Calculated properties

(110) face of bare molybdenum, ordered monolayer of the carboxylic acid C12H24O2 (R-COOH → RCOO* + ½ H2, R = undecyl)
functional: BEEF-vdW on rev-vdW-DF2 geometries
remark: not checked against measurements; a small difference, which magnifies errors; at one density or more, a carboxylate has bent over, and binds through its carbon too
differential reaction energy per molecule from 3.58 to 4.09 molecules/nm² (negative = favorable): -1.3 eV
differential reaction energy per molecule from 4.09 to 4.77 molecules/nm² (negative = favorable): -2.5 eV

amorphous indium gallium zinc oxide with an atomic ratio of In:Ga:Zn = 1:1:2, Ga atom (bonded to 4 O at 1.80 to 1.89 Å), undefected host, quenched structure no. 2
functional: DFT (r2SCAN)
remark: such values missed their lab check; a learned potential made the glass
nuclear quadrupole coupling constant C_Q of ⁷¹Ga: -14.1 MHz
EFG asymmetry parameter η: 0.23

InGaZnO₄ in a low-density amorphous state at 5.24 g/cm³, O atom (of a hydroxyl; neighbours Ga at 1.89 Å (which has 4 O), In at 2.31 Å (4 O); H at 0.975 Å; 0.97 Å from the defect) at interstitial H (charge -1; as a hydroxyl; nearest metals Ga at 2.5 Å, In at 2.8 Å, Zn at 3.1 Å, Ga at 3.2 Å and Zn at 5.4 Å)
functional: DFT (r2SCAN)
remark: such values missed their lab check; a learned potential made the glass; it may ionize in a larger cell; metals trap two of the electrons, and in HSE06 such forms are almost never as stable as charge +1; includes a lasting rearrangement of the glass
nuclear quadrupole coupling constant C_Q of ¹⁷O: -6.48 MHz
EFG asymmetry parameter η: 0.69

CHCCHCCCHCO_ads on ruthenium (101̄1)
functional: r2SCAN+rVV10//rev-vdW-DF2
remark: the same calculation in rev-vdW-DF2 missed its lab check
formation energy w.r.t. CH₄(g) + H₂O(g) + H₂(g): 6.87 eV

Cl on O's site in amorphous In-Ga oxide (In:Ga = 1:5), charge -1, as a chloride ion, with two electrons trapped near it, with Cl bonded to Ga at 2.41 Å, Ga at 2.46 Å, In at 2.59 Å
functional: DFT (r2SCAN)
remark: a learned potential made the glass
highest harmonic LVM wavenumber of the defect in a rigid host: 260 cm^-1
Bader charge of that Cl: -0.64 e

beta-Si3N4 (P63/m), interstitial Fe, net spin 2 μB at charge 0 and 3 μB at charge -1, in a metastable form at charge 0
functional: HISS
remark: a lower electronic state was found; this method missed its lab check
(0/−) acceptor level above the valence band: 3.32 eV
(0/−) acceptor level below the conduction band: 3.30 eV

clean (111) surface of copper, surface Cu atom (bonded to 9 Cu, and to Si of the adsorbate; level with the adsorbate-free surface's top heavy atom; Cu-Cu 2.48 to 2.61 Å, Cu-adsorbate Si 2.27 Å; one of 2 alike) beside intact adsorbed SiCl2, areal coverage of 1.14 per square nanometer
functional: r2SCAN ΔSCF on r2SCAN+rVV10 geometries
remark: its lab check passed, but had no case like this; at best metastable, as a reacted form is lower
BE(Cu 2p3/2) relative to the Fermi edge with single-line experimental calibration: 933.13 eV
copper 2p3/2 core-electron binding energy shift (ΔCEBE) from the same level in the substrate: 0.33 eV
initial-state term of ΔE_B(Cu 2p3/2) relative to the substrate line: 0.48 eV
screening component of the substrate-referenced copper 2p3/2 binding-energy shift: -0.15 eV

one Cl atom replacing one O atom in amorphous In-Ga oxide (In:Ga atomic ratio 3:1), Fermi level at the conduction-band minimum, relative to ½Cl₂ and ½O₂
functional: HISS
remark: a learned potential made the glass; not checked against measurements; the sites that gave a value needn't be typical; some sites trap no further electrons; some of its traps are shallow in r2SCAN, and may ionise in a larger cell
site-to-site standard deviation of the formation energy in charge state -1: 0.96 eV

α-quartz SiO₂, As_Si–Hᵢ complex, total magnetization (μB): 1 for q = -1, 0 for q = -2, metastable minimum for q = -2
functional: HISS
remark: it has rearranged away from the named sites; one charge is never the lowest (negative U); the pair isn't bound at some charges; this method missed its lab check
(−/2−) double acceptor level above the valence band: 8.37 eV
(−/2−) double acceptor level below the conduction band: 0.61 eV

amorphous indium gallium zinc oxide with an atomic ratio of In:Ga:Zn = 5:1:6, O atom (bonded to 1 In, 1 Ga and 2 Zn at 1.80 to 2.15 Å), undefected host, quenched structure no. 2
functional: HSE06 on r2SCAN geometries
remark: such values missed their lab check; a learned potential made the glass
nuclear quadrupole coupling constant C_Q of ¹⁷O: 2.67 MHz

bare Co(0001), C atom (in C2H6Si; bonded to 3 H and Si; one of 2 alike) of the adsorbed product of the step SiMe3* → SiMe2* + Me* (earlier: SiMe3(NMe2) dissociates at its bond to NMe2), coverage 1.19 per nm²
functional: PBEsol ΔSCF on r2SCAN+rVV10 geometries
remark: its lab check passed, but had no case like this; the product may have lower forms
BE(C 1s) relative to the Fermi edge with single-line experimental calibration: 283.84 eV

Fe2P-type Pt₂Ge, cell and coordinates from the r²SCAN meta-GGA
functional: r2SCAN+SOC + Boltzmann transport with a constant mean free path
remark: the same calculation in r2SCAN missed its lab check; the mean Hall coefficient's sign depends on the scattering that is assumed
295 K ordinary Hall coeff. (low field, B along a, − for electrons, + for holes): 6.23 ×10⁻¹⁰ m³/C
R_H (ordinary, B → 0, B ∥ c, T = 295 K, negative if electron-like): -6.08 ×10⁻¹⁰ m³/C
ordinary ⟨R_H⟩ (295 K, B → 0, orientation average): 2.13 ×10⁻¹⁰ m³/C